Calculated properties

formula  symmetry  theory  remark  top zone-centre optical mode [cm⁻¹]
Tl2CdSiTe4  I-42m  r2SCAN+rVV10  without LO-TO splitting  336